Simulation summary

HSE06 on r²SCAN geometries gives an O atom (bonded to 3 In at 2.06 to 2.14 Å) in amorphous In-Ga-Zn-O (In:Ga:Zn = 3:1:1) (defect-free, quenched sample 6) (remark: such values missed their lab check; a learned potential made the glass; the sign means little, as η is near 1) an electric quadrupole coupling constant C_Q of the O-17 nucleus of 4.01 MHz.
r²SCAN+rVV10 gives the ligand transfer F* + AlCl2(CH3) → Cl* + AlFCl(CH3), which hands Cl to a top Hf atom (originally bonded to 5 F and 3 O) on fluorine-terminated m-HfO2(-111) with a F surface density of 18.3 nm⁻² (1.31 nm² cell) (remark: other bonds change too; the starting site has a lower form; the surface is metastable, as it has a lower form) a Cl-Hf distance of the newly formed bond in the product of 2.63 Å.